Computed values

According to r2SCAN+rVV10, a 3-atom Ir cluster on bare C54-TiSi2(001) (lowest form found, including any reaction with the surface) (remark: this method missed its lab check; may include a change of the surface itself; it reacts with the surface, and a lower structure may well be missing; the thin slab distorts; the surface is metastable, as it has a lower form) has an energy gain per atom on clustering of isolated adatoms (positive if clustering is favorable) of -0.39 eV, a formation energy per metal atom (reference: bulk metal) of -0.76 eV and an Eb/n relative to isolated gas-phase atoms (positive = bound) of 8.34 eV.